Computed values

According to HSE06, Ba2Sr4N3H3 (C2/m, monoclinic) (+1.5% biaxial strain in the (010) plane, other dimensions held) (remark: doubtful) has a hole mass (harmonic mean over directions) of 1.842 m_e.
According to r2SCAN, SrAl2ZrO6 (R32, rhombohedral) (on the lattice of BaAl2ZrO6) (remark: doubtful) has a hole mass (harmonic mean over directions) of 1.653 m_e.
At the PBEsol+D3(BJ) level, AgCd2GaS4 (Pmn21, orthorhombic) (-1.2% uniaxial strain along [001]) shows a hole mass (harmonic mean over directions) of 0.416 m_e.
At the r2SCAN+D3(BJ) level, C2H2Cl4 (P21/c, monoclinic) (remark: doubtful) shows a hole mass (harmonic mean over directions) of 3.093 m_e.
According to rVV10, Ta2Se5 (Pmmn, orthorhombic) (-3% biaxial strain in the (001) plane) has a hole mass (harmonic mean over directions) of 0.502 m_e, an energy relative to the unstrained cell of 10.31 meV/atom and a mean in-plane stress, positive in tension of -1.722 GPa.
According to rev-vdW-DF2, GeP2O6F2 (P-3, trigonal) (remark: doubtful) has a hole mass (harmonic mean over directions) of 3.390 m_e.
At the r2SCAN level, Cu2CdTiSe2Te2 (Fmm2, orthorhombic) shows a hole mass (harmonic mean over directions) of 0.626 m_e.
At the mBJ level, silica (SiO2) (Ama2, orthorhombic) (at 12 GPa) (remark: doubtful) shows a hole mass (harmonic mean over directions) of 5.657 m_e.